Computed values

[r²SCAN+rVV10] Re(0001) with its terrace covered by 1.0 Cl per nm², etch step *ReCl3 + *Cl → ReCl4(g) (the Re is an adatom, and takes Cl from the terrace), 1.05 nm² cell (remark: the open-shell product is less sure): zero-point energy correction to the reaction energy, products separated = -0.03 eV
[r²SCAN+rVV10] otherwise clean silicon (001) surface with (2×1) terraces separated by rebonded SB steps, reaction Br* + H* → HBr(g) (recombinative desorption) at two neighbouring rebonded atoms at a step's foot (Si-Br and Si-H), 4.73 nm² cell (remark: a structure isn't fully relaxed; other bonds change too; the steps were kept buckled, though a level form with spins is lower in some methods): zero-point vibrational energy (ZPVE) correction to the reaction energy for forming the separated products = -0.10 eV
[r²SCAN+rVV10] OH-terminated α-cristobalite SiO2(101), 4.9 single SiOH/nm², reaction O-SiPh(OMe)2* + H → O-SiPh(OMe)* + MeOH (ligand's removal by a hydrogen atom; following O-H* + SiPh(OMe)3 → O-SiPh(OMe)2* + MeOH; the grafted Si is bonded to one O of the surface), 1.63 nm² cell: ZPE correction to the reaction energy, separated reactants → separated products = 0.20 eV
[r²SCAN+rVV10] (0001) face of 4H-SiC with one hydrogen atom bonded to every surface silicon atom, etch step (*C)2SiH2 + H(g) → (*C)SiH3 + *C• (H• breaking the Si-C back bond, from the Si side; once the site has reacted with 1 H2), 0.98 nm² cell (remark: on the hexagonally stacked one of this polytype's two terraces; other bonds change too): ΔE_ZPE for forming the product from the separated reactants = 0.20 eV
[r²SCAN+rVV10] hydroxylated α-Al2O3(0001) with 15.3 bridging OH/nm², reaction O-H* + (O)2MoCl3* → (O)3MoCl2* + HCl (later ligand exchange; following O-H* + MoCl5 → O-MoCl4* + HCl and then O-H* + O-MoCl4* → (O)2MoCl3* + HCl; the grafted Mo is bonded to two O and one OH of the surface), 1.37 nm² cell (remark: the initial surface has a lower form): zero-point vibrational energy (ZPVE) correction to the reaction energy for forming the separated products = -0.16 eV
[r²SCAN+rVV10] otherwise clean Ge(001)-2×1, reaction SiH2Cl* → SiH2* + Cl* (decomposition of an adsorbed fragment; the group's Cl moves to a surface Ge atom that is three or more bonds from its site, and its Si atom bonds to a surface Ge atom that is two bonds from its site) at the two atoms of one dimer (Ge-SiH2Cl and Sn-Cl), 2.56 nm² cell (remark: a state with two lone dangling bonds may have a lower, spin-polarized form; other bonds change too): zero-point vibrational contribution to the energy of reaction = -0.02 eV
[r²SCAN+rVV10] clean Si(001)-2×1 with +3.0% in-plane biaxial strain, reaction 2 Bi (top layer) → Bi2(g) + a dimer vacancy (desorption of a group V dimer) at the two atoms of one dimer (bare Bi and bare Bi), 2.51 nm² cell (remark: its electronic state is in doubt): zero-point vibrational energy (ZPVE) correction to the reaction energy for forming the separated products = -0.07 eV
[r²SCAN+rVV10] non-crystalline Si3N4 with areal densities of 4.3 fluorine atoms/nm² and 4.3 NH groups/nm², etch step (*N)SiF3 + F2(g) → *NF + SiF4(g) (F2 breaking the last Si-N back bond; once the site has reacted with 2 HF), at the Si that starts bonded to F at 1.57, F at 1.58, F at 1.58 and N at 1.67 Å, whose 1.67 Å bond breaks, 1.16 nm² cell (remark: its edge-sharing tetrahedra may be unusually reactive; one patch of a glass that a learned potential made; one site of one small amorphous model; the surface is metastable, as it has a lower form): ZPE correction to the reaction energy (separated reactants → separated products) = 0.02 eV